Calculated properties

HSE predicts that Ba2GaSbS5 in Cmc2_1 has a theoretical bandgap of 2.0 eV.